BiCuSe3 (space group #12)
functional: r2SCAN+rVV10
small-sphere absorption in water over the 400–700 nm range: 13 μm²/μm³
small-sphere absorption in water over the 700–1350 nm range: 4.6 μm²/μm³

BaPd2Ge2 (space group #63)
functional: r²SCAN
small-sphere absorption in water over the 400–700 nm range: 20 μm²/μm³
small-sphere absorption in water over the 700–1350 nm range: 6.5 μm²/μm³

Sr3Ga2Al3 (space group #194)
functional: r²SCAN
small-sphere absorption in water over the 400–700 nm range: 16 μm²/μm³
small-sphere absorption in water over the 700–1350 nm range: 5.3 μm²/μm³

Ba3PtAs4 (space group Immm)
functional: r2SCAN+rVV10
small-sphere absorption in water over the 400–700 nm range: 8.3 μm²/μm³
small-sphere absorption in water over the 700–1350 nm range: 3.1 μm²/μm³

CaLaPd4Sn2 (space group #187)
functional: r²SCAN
small-sphere absorption in water over the 400–700 nm range: 26 μm²/μm³
small-sphere absorption in water over the 700–1350 nm range: 8.2 μm²/μm³

La3Pd2PtIn3 (space group #189)
functional: r²SCAN
small-sphere absorption in water over the 400–700 nm range: 18 μm²/μm³
small-sphere absorption in water over the 700–1350 nm range: 6.1 μm²/μm³

HfTaNiSi2 (space group #12)
functional: r²SCAN
small-sphere absorption in water over the 400–700 nm range: 12 μm²/μm³
small-sphere absorption in water over the 700–1350 nm range: 4.7 μm²/μm³

WPd8 (space group I4/mmm)
functional: r²SCAN
small-sphere absorption in water over the 400–700 nm range: 8.8 μm²/μm³
small-sphere absorption in water over the 700–1350 nm range: 2.7 μm²/μm³

SrAu6In4 (space group P-6)
functional: r²SCAN
small-sphere absorption in water over the 400–700 nm range: 20 μm²/μm³
small-sphere absorption in water over the 700–1350 nm range: 2.8 μm²/μm³

Pd3PtB (space group #74)
functional: r²SCAN
small-sphere absorption in water over the 400–700 nm range: 21 μm²/μm³
small-sphere absorption in water over the 700–1350 nm range: 4.5 μm²/μm³

Zr2PdSi2 (space group #12)
functional: r²SCAN
small-sphere absorption in water over the 400–700 nm range: 14 μm²/μm³
small-sphere absorption in water over the 700–1350 nm range: 4.9 μm²/μm³

ScIrIn5 (space group P4/mmm)
functional: r²SCAN
small-sphere absorption in water over the 400–700 nm range: 14 μm²/μm³
small-sphere absorption in water over the 700–1350 nm range: 5.1 μm²/μm³

SrMgZn2 (space group #194)
functional: r²SCAN
small-sphere absorption in water over the 400–700 nm range: 23 μm²/μm³
small-sphere absorption in water over the 700–1350 nm range: 7.7 μm²/μm³

Ca2RuGa (space group R3m)
functional: r2SCAN+rVV10
small-sphere absorption in water over the 400–700 nm range: 25 μm²/μm³
small-sphere absorption in water over the 700–1350 nm range: 8.1 μm²/μm³

Rh3B2 (space group #167)
functional: r²SCAN
small-sphere absorption in water over the 400–700 nm range: 24 μm²/μm³
small-sphere absorption in water over the 700–1350 nm range: 4.8 μm²/μm³

BaPtAgSb2 (space group P4/nmm)
functional: r2SCAN+rVV10
small-sphere absorption in water over the 400–700 nm range: 18 μm²/μm³
small-sphere absorption in water over the 700–1350 nm range: 9.5 μm²/μm³